Relaxed structures from a DFT study of CH2CHCHCCH2 adsorbed on Al/Cu-terminated η2-CuAl(001) (axes b < c < a)

They can include metastable forms and reference structures, such as a clean host or a free molecule. Learned potentials proposed many of the starting structures, and made any amorphous part.

A slab (Al60C5Cu55H6), relaxed in rev-vdW-DF2 with the first 80 atoms held:
126
Lattice="11.861 0 0 -5.7262 10.3872 0 0 0 30" pbc="T T F"
Al 3.222 1.439 6
Cu 5.719 1.651 6.026
Al -0.295 3.516 6
Cu 2.202 3.728 6.026
Al 8.048 5.594 6
Cu -1.315 5.806 6.026
Al 4.531 7.671 6
Cu 7.028 7.883 6.026
Al 1.013 9.749 6
Cu 3.511 9.961 6.026
Al 8.217 1.863 6.053
Al 4.699 3.94 6.053
Al 1.182 6.018 6.053
Al -2.335 8.095 6.053
Al 6.008 10.173 6.053
Cu 1.074 1.818 7.314
Cu 9.417 3.895 7.314
Cu 5.9 5.973 7.314
Cu 2.382 8.05 7.314
Cu -1.135 10.128 7.314
Cu 10.333 1.429 7.399
Cu 6.815 3.507 7.399
Cu 3.298 5.584 7.399
Cu -0.219 7.662 7.399
Cu -3.737 9.739 7.399
Al 5.745 1.694 8.638
Al 2.228 3.772 8.638
Al -1.29 5.849 8.638
Al 7.054 7.926 8.638
Al 3.536 10.004 8.638
Al 2.954 0.985 8.86
Al -0.563 3.063 8.86
Al 7.78 5.14 8.86
Al 4.263 7.217 8.86
Al 0.745 9.295 8.86
Al 0.163 0.276 9.083
Al 8.507 2.353 9.083
Al 4.989 4.431 9.083
Al 1.472 6.508 9.083
Al -2.046 8.586 9.083
Cu 7.436 0.541 10.321
Cu 3.919 2.618 10.321
Cu 0.401 4.696 10.321
Cu -3.116 6.773 10.321
Cu 5.227 8.851 10.321
Cu 4.834 0.152 10.406
Cu 1.317 2.229 10.406
Cu -2.201 4.307 10.406
Cu 6.143 6.384 10.406
Cu 2.625 8.462 10.406
Al 9.552 0.107 11.668
Cu 0.189 0.319 11.694
Al 2.686 0.531 11.72
Al 6.035 2.185 11.668
Cu 8.532 2.397 11.694
Al -0.832 2.608 11.72
Al 2.517 4.262 11.668
Cu 5.015 4.474 11.694
Al 7.512 4.686 11.72
Al -1 6.34 11.668
Cu 1.497 6.551 11.694
Al 3.995 6.763 11.72
Al -4.518 8.417 11.668
Cu -2.02 8.629 11.694
Al 0.477 8.841 11.72
Cu 7.404 0.486 12.982
Cu 3.886 2.564 12.982
Cu 0.369 4.641 12.982
Cu -3.148 6.718 12.982
Cu 5.195 8.796 12.982
Cu 4.802 0.097 13.067
Cu 1.284 2.175 13.067
Cu -2.233 4.252 13.067
Cu 6.111 6.33 13.067
Cu 2.593 8.407 13.067
Al 0.214 0.362 14.305
Al 8.557 2.44 14.305
Al 5.04 4.517 14.305
Al 1.523 6.595 14.305
Al -1.995 8.672 14.305
Al 2.281 3.834 14.535
Al -1.25 5.91 14.527
Al 7.109 8.012 14.526
Al 5.739 1.736 14.588
Al 3.555 10.024 14.572
Al -0.536 3.107 14.681
Al 4.321 7.232 14.738
Al 0.744 9.305 14.67
Al 2.947 1.042 14.78
Al 7.802 5.187 14.754
Cu 10.271 1.315 15.94
Cu 7.683 0.94 16.042
Cu 6.77 3.343 16.074
Cu 3.226 5.444 16.072
Cu -0.305 7.513 16.054
Cu 5.441 9.279 16.108
Cu -3.874 9.628 16.142
Cu 0.681 5.14 16.161
Cu -2.858 7.208 16.18
Cu 4.208 3.027 16.261
Cu -0.475 3.216 17.13
Al 5.418 5.134 17.119
Al 1.921 7.263 17.126
Al -1.589 9.357 17.084
Cu 0.865 9.442 17.119
Cu 4.352 7.397 17.242
Cu 3.028 1.121 17.299
Al 8.91 2.879 17.349
Al 1.953 3.306 17.272
Cu 7.882 5.25 17.26
Al -1.534 5.403 17.264
Al 6.815 7.54 17.283
Al 0.357 0.861 17.531
Al 5.677 1.39 17.573
Al 3.342 9.768 17.561
C 9.762 0.587 19.04
C 11.144 0.42 19.381
C 9.135 1.828 19.426
C 6.564 1.433 19.502
H 5.765 9.767 19.462
C 7.778 2.193 19.608
H 6.689 0.351 19.653
H 9.821 2.582 19.851
H 7.655 3.23 19.942
H 5.761 1.837 20.135
H -0.298 1.079 20.157

A slab (Al60C5Cu55H6), relaxed in rev-vdW-DF2 with the first 80 atoms held:
126
Lattice="11.861 0 0 -5.7262 10.3872 0 0 0 30" pbc="T T F"
Al 3.222 1.439 6
Cu 5.719 1.651 6.026
Al -0.295 3.516 6
Cu 2.202 3.728 6.026
Al 8.048 5.594 6
Cu -1.315 5.806 6.026
Al 4.531 7.671 6
Cu 7.028 7.883 6.026
Al 1.013 9.749 6
Cu 3.511 9.961 6.026
Al 8.217 1.863 6.053
Al 4.699 3.94 6.053
Al 1.182 6.018 6.053
Al -2.335 8.095 6.053
Al 6.008 10.173 6.053
Cu 1.074 1.818 7.314
Cu 9.417 3.895 7.314
Cu 5.9 5.973 7.314
Cu 2.382 8.05 7.314
Cu -1.135 10.128 7.314
Cu 10.333 1.429 7.399
Cu 6.815 3.507 7.399
Cu 3.298 5.584 7.399
Cu -0.219 7.662 7.399
Cu -3.737 9.739 7.399
Al 5.745 1.694 8.638
Al 2.228 3.772 8.638
Al -1.29 5.849 8.638
Al 7.054 7.926 8.638
Al 3.536 10.004 8.638
Al 2.954 0.985 8.86
Al -0.563 3.063 8.86
Al 7.78 5.14 8.86
Al 4.263 7.217 8.86
Al 0.745 9.295 8.86
Al 0.163 0.276 9.083
Al 8.507 2.353 9.083
Al 4.989 4.431 9.083
Al 1.472 6.508 9.083
Al -2.046 8.586 9.083
Cu 7.436 0.541 10.321
Cu 3.919 2.618 10.321
Cu 0.401 4.696 10.321
Cu -3.116 6.773 10.321
Cu 5.227 8.851 10.321
Cu 4.834 0.152 10.406
Cu 1.317 2.229 10.406
Cu -2.201 4.307 10.406
Cu 6.143 6.384 10.406
Cu 2.625 8.462 10.406
Al 9.552 0.107 11.668
Cu 0.189 0.319 11.694
Al 2.686 0.531 11.72
Al 6.035 2.185 11.668
Cu 8.532 2.397 11.694
Al -0.832 2.608 11.72
Al 2.517 4.262 11.668
Cu 5.015 4.474 11.694
Al 7.512 4.686 11.72
Al -1 6.34 11.668
Cu 1.497 6.551 11.694
Al 3.995 6.763 11.72
Al -4.518 8.417 11.668
Cu -2.02 8.629 11.694
Al 0.477 8.841 11.72
Cu 7.404 0.486 12.982
Cu 3.886 2.564 12.982
Cu 0.369 4.641 12.982
Cu -3.148 6.718 12.982
Cu 5.195 8.796 12.982
Cu 4.802 0.097 13.067
Cu 1.284 2.175 13.067
Cu -2.233 4.252 13.067
Cu 6.111 6.33 13.067
Cu 2.593 8.407 13.067
Al 0.214 0.362 14.305
Al 8.557 2.44 14.305
Al 5.04 4.517 14.305
Al 1.523 6.595 14.305
Al -1.995 8.672 14.305
Al 5.784 1.77 14.528
Al 7.103 7.995 14.534
Al 3.573 10.068 14.529
Al 2.252 3.782 14.599
Al -1.285 5.896 14.581
Al 3.016 1.007 14.747
Al -0.564 3.073 14.671
Al 7.774 5.202 14.748
Al 4.291 7.271 14.724
Al 0.774 9.342 14.747
Cu 3.216 5.473 16.003
Cu 10.25 1.278 16.059
Cu 6.739 3.368 16.073
Cu 0.647 5.11 16.056
Cu -0.269 7.514 16.062
Cu -3.819 9.612 16.073
Cu 7.698 0.977 16.182
Cu 4.149 3.081 16.193
Cu -2.819 7.207 16.219
Cu 5.495 9.296 16.18
Al 0.616 1.057 17.115
Al 8.977 3.121 17.09
Cu -0.451 3.227 17.114
Al 5.398 5.133 17.133
Al -1.619 9.31 17.104
Cu 7.904 5.299 17.245
Cu 4.358 7.358 17.211
Cu 3.038 1.186 17.251
Al 5.51 1.315 17.298
Al 6.836 7.53 17.302
Cu 0.836 9.422 17.25
Al 3.27 9.541 17.265
Al 1.833 7.054 17.378
Al 2.02 3.575 17.612
Al -1.385 5.557 17.558
C 2.323 4.608 19.313
C -0.702 5.72 19.521
C 1.845 6.01 19.465
C 0.535 6.455 19.619
H -0.612 4.66 19.796
H 2.602 6.729 19.818
H 0.438 7.528 19.83
H -1.526 6.205 20.062
H 3.591 3.112 20.16
C 3.176 4.122 20.238
H 3.491 4.704 21.115

A slab (Al60C5Cu55H6), relaxed in rev-vdW-DF2 with the first 80 atoms held:
126
Lattice="11.861 0 0 -5.7262 10.3872 0 0 0 30" pbc="T T F"
Al 3.222 1.439 6
Cu 5.719 1.651 6.026
Al -0.295 3.516 6
Cu 2.202 3.728 6.026
Al 8.048 5.594 6
Cu -1.315 5.806 6.026
Al 4.531 7.671 6
Cu 7.028 7.883 6.026
Al 1.013 9.749 6
Cu 3.511 9.961 6.026
Al 8.217 1.863 6.053
Al 4.699 3.94 6.053
Al 1.182 6.018 6.053
Al -2.335 8.095 6.053
Al 6.008 10.173 6.053
Cu 1.074 1.818 7.314
Cu 9.417 3.895 7.314
Cu 5.9 5.973 7.314
Cu 2.382 8.05 7.314
Cu -1.135 10.128 7.314
Cu 10.333 1.429 7.399
Cu 6.815 3.507 7.399
Cu 3.298 5.584 7.399
Cu -0.219 7.662 7.399
Cu -3.737 9.739 7.399
Al 5.745 1.694 8.638
Al 2.228 3.772 8.638
Al -1.29 5.849 8.638
Al 7.054 7.926 8.638
Al 3.536 10.004 8.638
Al 2.954 0.985 8.86
Al -0.563 3.063 8.86
Al 7.78 5.14 8.86
Al 4.263 7.217 8.86
Al 0.745 9.295 8.86
Al 0.163 0.276 9.083
Al 8.507 2.353 9.083
Al 4.989 4.431 9.083
Al 1.472 6.508 9.083
Al -2.046 8.586 9.083
Cu 7.436 0.541 10.321
Cu 3.919 2.618 10.321
Cu 0.401 4.696 10.321
Cu -3.116 6.773 10.321
Cu 5.227 8.851 10.321
Cu 4.834 0.152 10.406
Cu 1.317 2.229 10.406
Cu -2.201 4.307 10.406
Cu 6.143 6.384 10.406
Cu 2.625 8.462 10.406
Al 9.552 0.107 11.668
Cu 0.189 0.319 11.694
Al 2.686 0.531 11.72
Al 6.035 2.185 11.668
Cu 8.532 2.397 11.694
Al -0.832 2.608 11.72
Al 2.517 4.262 11.668
Cu 5.015 4.474 11.694
Al 7.512 4.686 11.72
Al -1 6.34 11.668
Cu 1.497 6.551 11.694
Al 3.995 6.763 11.72
Al -4.518 8.417 11.668
Cu -2.02 8.629 11.694
Al 0.477 8.841 11.72
Cu 7.404 0.486 12.982
Cu 3.886 2.564 12.982
Cu 0.369 4.641 12.982
Cu -3.148 6.718 12.982
Cu 5.195 8.796 12.982
Cu 4.802 0.097 13.067
Cu 1.284 2.175 13.067
Cu -2.233 4.252 13.067
Cu 6.111 6.33 13.067
Cu 2.593 8.407 13.067
Al 0.214 0.362 14.305
Al 8.557 2.44 14.305
Al 5.04 4.517 14.305
Al 1.523 6.595 14.305
Al -1.995 8.672 14.305
Al -1.245 5.923 14.521
Al 7.1 7.998 14.525
Al 3.56 10.067 14.537
Al 5.803 1.72 14.557
Al 2.21 3.821 14.566
Al 2.987 0.986 14.735
Al -0.573 3.128 14.744
Al 4.298 7.258 14.731
Al 0.763 9.298 14.687
Al 7.799 5.188 14.761
Cu 4.143 3.006 15.949
Cu 3.249 5.433 16.018
Cu 10.26 1.285 16.061
Cu 6.693 3.379 16.088
Cu -0.335 7.532 16.076
Cu -3.788 9.564 16.082
Cu 7.697 1 16.215
Cu 0.671 5.131 16.185
Cu -2.876 7.181 16.165
Cu 5.497 9.273 16.166
Al 0.615 1.006 17.103
Al 8.933 3.06 17.122
Al 1.885 7.195 17.092
Cu 0.83 9.452 17.119
Cu 3.028 1.164 17.162
Cu -0.42 3.213 17.242
Cu 4.343 7.327 17.217
Cu 7.835 5.255 17.258
Al -1.515 5.453 17.299
Al 6.77 7.433 17.256
Al 3.31 9.593 17.287
Al 5.578 1.445 17.444
Al 2.125 3.552 17.539
Al -1.707 9.13 17.462
Al 5.236 4.874 17.558
C 4.284 1.047 18.944
C 3.208 3.402 19.315
C 4.516 4.201 19.327
C -1.535 9.963 19.314
C 3.296 1.922 19.398
H 5.311 3.627 19.841
H -0.616 9.599 19.802
H 4.361 5.124 19.913
H 2.495 1.465 20.004
H -2.394 9.756 19.979
H 2.512 3.746 20.098

A slab (Al60C5Cu55H6), relaxed in rev-vdW-DF2 with the first 80 atoms held:
126
Lattice="11.861 0 0 -5.7262 10.3872 0 0 0 30" pbc="T T F"
Al 3.222 1.439 6
Cu 5.719 1.651 6.026
Al -0.295 3.516 6
Cu 2.202 3.728 6.026
Al 8.048 5.594 6
Cu -1.315 5.806 6.026
Al 4.531 7.671 6
Cu 7.028 7.883 6.026
Al 1.013 9.749 6
Cu 3.511 9.961 6.026
Al 8.217 1.863 6.053
Al 4.699 3.94 6.053
Al 1.182 6.018 6.053
Al -2.335 8.095 6.053
Al 6.008 10.173 6.053
Cu 1.074 1.818 7.314
Cu 9.417 3.895 7.314
Cu 5.9 5.973 7.314
Cu 2.382 8.05 7.314
Cu -1.135 10.128 7.314
Cu 10.333 1.429 7.399
Cu 6.815 3.507 7.399
Cu 3.298 5.584 7.399
Cu -0.219 7.662 7.399
Cu -3.737 9.739 7.399
Al 5.745 1.694 8.638
Al 2.228 3.772 8.638
Al -1.29 5.849 8.638
Al 7.054 7.926 8.638
Al 3.536 10.004 8.638
Al 2.954 0.985 8.86
Al -0.563 3.063 8.86
Al 7.78 5.14 8.86
Al 4.263 7.217 8.86
Al 0.745 9.295 8.86
Al 0.163 0.276 9.083
Al 8.507 2.353 9.083
Al 4.989 4.431 9.083
Al 1.472 6.508 9.083
Al -2.046 8.586 9.083
Cu 7.436 0.541 10.321
Cu 3.919 2.618 10.321
Cu 0.401 4.696 10.321
Cu -3.116 6.773 10.321
Cu 5.227 8.851 10.321
Cu 4.834 0.152 10.406
Cu 1.317 2.229 10.406
Cu -2.201 4.307 10.406
Cu 6.143 6.384 10.406
Cu 2.625 8.462 10.406
Al 9.552 0.107 11.668
Cu 0.189 0.319 11.694
Al 2.686 0.531 11.72
Al 6.035 2.185 11.668
Cu 8.532 2.397 11.694
Al -0.832 2.608 11.72
Al 2.517 4.262 11.668
Cu 5.015 4.474 11.694
Al 7.512 4.686 11.72
Al -1 6.34 11.668
Cu 1.497 6.551 11.694
Al 3.995 6.763 11.72
Al -4.518 8.417 11.668
Cu -2.02 8.629 11.694
Al 0.477 8.841 11.72
Cu 7.404 0.486 12.982
Cu 3.886 2.564 12.982
Cu 0.369 4.641 12.982
Cu -3.148 6.718 12.982
Cu 5.195 8.796 12.982
Cu 4.802 0.097 13.067
Cu 1.284 2.175 13.067
Cu -2.233 4.252 13.067
Cu 6.111 6.33 13.067
Cu 2.593 8.407 13.067
Al 0.214 0.362 14.305
Al 8.557 2.44 14.305
Al 5.04 4.517 14.305
Al 1.523 6.595 14.305
Al -1.995 8.672 14.305
Al 5.797 1.763 14.533
Al 2.263 3.832 14.527
Al -1.254 5.93 14.532
Al 7.108 7.935 14.58
Al 3.526 10.064 14.564
Al 2.985 1.035 14.739
Al -0.533 3.115 14.738
Al 4.259 7.217 14.665
Al 7.841 5.169 14.761
Al 0.75 9.361 14.762
Cu 5.449 9.218 15.943
Cu 10.29 1.287 16.023
Cu -3.847 9.635 16.025
Cu 6.73 3.379 16.081
Cu 3.204 5.427 16.054
Cu -0.291 7.528 16.08
Cu 7.747 0.974 16.245
Cu 4.171 3.05 16.177
Cu 0.654 5.126 16.176
Cu -2.888 7.256 16.242
Al 8.934 3.079 17.102
Al 5.42 5.194 17.114
Al 1.927 7.25 17.119
Cu 4.343 7.359 17.112
Al -1.623 9.311 17.103
Cu 3.022 1.115 17.241
Cu -0.488 3.191 17.24
Al 5.522 1.303 17.3
Al 1.942 3.292 17.26
Cu 7.848 5.354 17.268
Al -1.528 5.471 17.301
Cu 0.898 9.459 17.269
Al 0.471 0.816 17.497
Al 3.509 9.678 17.517
Al 6.788 7.744 17.572
C 5.92 10.04 19.026
H 9.9 0.838 19.327
C 6.725 8.901 19.362
H -4.054 9.11 19.378
C 4.569 10.199 19.429
H 6.417 8.258 20.199
C 3.884 9.38 20.434
H 4.304 8.389 20.635
H 8.032 0.341 20.911
C 2.77 9.754 21.089
H 2.292 9.102 21.819

A slab (Al60C5Cu55H6), relaxed in rev-vdW-DF2 with the first 80 atoms held:
126
Lattice="11.861 0 0 -5.7262 10.3872 0 0 0 30" pbc="T T F"
Al 3.222 1.439 6
Cu 5.719 1.651 6.026
Al -0.295 3.516 6
Cu 2.202 3.728 6.026
Al 8.048 5.594 6
Cu -1.315 5.806 6.026
Al 4.531 7.671 6
Cu 7.028 7.883 6.026
Al 1.013 9.749 6
Cu 3.511 9.961 6.026
Al 8.217 1.863 6.053
Al 4.699 3.94 6.053
Al 1.182 6.018 6.053
Al -2.335 8.095 6.053
Al 6.008 10.173 6.053
Cu 1.074 1.818 7.314
Cu 9.417 3.895 7.314
Cu 5.9 5.973 7.314
Cu 2.382 8.05 7.314
Cu -1.135 10.128 7.314
Cu 10.333 1.429 7.399
Cu 6.815 3.507 7.399
Cu 3.298 5.584 7.399
Cu -0.219 7.662 7.399
Cu -3.737 9.739 7.399
Al 5.745 1.694 8.638
Al 2.228 3.772 8.638
Al -1.29 5.849 8.638
Al 7.054 7.926 8.638
Al 3.536 10.004 8.638
Al 2.954 0.985 8.86
Al -0.563 3.063 8.86
Al 7.78 5.14 8.86
Al 4.263 7.217 8.86
Al 0.745 9.295 8.86
Al 0.163 0.276 9.083
Al 8.507 2.353 9.083
Al 4.989 4.431 9.083
Al 1.472 6.508 9.083
Al -2.046 8.586 9.083
Cu 7.436 0.541 10.321
Cu 3.919 2.618 10.321
Cu 0.401 4.696 10.321
Cu -3.116 6.773 10.321
Cu 5.227 8.851 10.321
Cu 4.834 0.152 10.406
Cu 1.317 2.229 10.406
Cu -2.201 4.307 10.406
Cu 6.143 6.384 10.406
Cu 2.625 8.462 10.406
Al 9.552 0.107 11.668
Cu 0.189 0.319 11.694
Al 2.686 0.531 11.72
Al 6.035 2.185 11.668
Cu 8.532 2.397 11.694
Al -0.832 2.608 11.72
Al 2.517 4.262 11.668
Cu 5.015 4.474 11.694
Al 7.512 4.686 11.72
Al -1 6.34 11.668
Cu 1.497 6.551 11.694
Al 3.995 6.763 11.72
Al -4.518 8.417 11.668
Cu -2.02 8.629 11.694
Al 0.477 8.841 11.72
Cu 7.404 0.486 12.982
Cu 3.886 2.564 12.982
Cu 0.369 4.641 12.982
Cu -3.148 6.718 12.982
Cu 5.195 8.796 12.982
Cu 4.802 0.097 13.067
Cu 1.284 2.175 13.067
Cu -2.233 4.252 13.067
Cu 6.111 6.33 13.067
Cu 2.593 8.407 13.067
Al 0.214 0.362 14.305
Al 8.557 2.44 14.305
Al 5.04 4.517 14.305
Al 1.523 6.595 14.305
Al -1.995 8.672 14.305
Al 5.794 1.763 14.535
Al 2.264 3.836 14.529
Al -1.251 5.925 14.528
Al 7.078 7.937 14.599
Al 3.542 10.051 14.581
Al 2.982 1.039 14.723
Al -0.535 3.11 14.748
Al 7.842 5.162 14.748
Al 4.261 7.228 14.671
Al 0.739 9.357 14.749
Cu -3.819 9.629 16.001
Cu 10.283 1.281 16.063
Cu 6.734 3.38 16.073
Cu 3.215 5.433 16.058
Cu -0.296 7.523 16.074
Cu 5.473 9.265 16.056
Cu 7.734 0.974 16.22
Cu 4.186 3.064 16.18
Cu 0.663 5.132 16.181
Cu -2.886 7.236 16.192
Al 8.933 3.077 17.105
Al 5.442 5.211 17.116
Al 1.942 7.276 17.09
Cu 4.375 7.38 17.114
Al -1.639 9.287 17.137
Cu 3.05 1.126 17.209
Cu 0.868 9.453 17.247
Al 5.527 1.298 17.302
Cu -0.473 3.191 17.25
Al 1.961 3.309 17.264
Cu 7.863 5.342 17.252
Al -1.525 5.47 17.298
Al 0.526 0.823 17.378
Al 6.844 7.729 17.614
Al 3.441 9.71 17.557
C -4.689 8.779 19.302
C 4.129 9.861 19.52
C -5.186 10.172 19.461
C 11.086 0.216 19.619
H 1.288 0.51 19.821
H 10.98 1.287 19.835
H 4.225 8.799 19.786
H -3.353 7.319 20.11
H 3.302 10.337 20.066
C -3.786 8.322 20.194
H -3.446 8.92 21.05
